Simulation summary

hexagonal Ru (P6$_{3}$/mmc, no. 194), Cl-O pair (Cl off-centre on a vacant Ru site and interstitial O), 96-site supercell by RPBE on rescaled r2SCAN geometries (remark: not checked against measurements; may include binding to the vacancy beside Cl; the interaction reaches far, so further shells and periodic images may matter; only an order of magnitude, with no vibrational entropy) -> base-10 logarithm of the mass-action constant for pair formation at 100 °C (dilute solution, concentrations per host atom) 18.7, base-10 logarithm of the mass-action constant for pair formation at 400 °C (dilute solution, concentrations per host atom) 10.2